near-interface Ga_Al in an a-Al2O3/a-InGaZn4O7 stack, 2.0 Å deep in the a-Al2O3 layer measured from interface 1, bonded to 4 O
functional: r2SCAN
remark: one site in one model; shallow levels aren't counted
stable charge across the gap of amorphous InGaZn4O7: 0.00 e

near-interfacial H_i defect in an a-HfO2/a-InGaZn4O7 stack, on the a-HfO2 side, 4.7 Å from interface 1, bonds: 1 O at charge +1, 3 Hf at charge -1
functional: r2SCAN
remark: one site in one model; shallow levels aren't counted
stable charge across the gap of amorphous InGaZn4O7: 1 e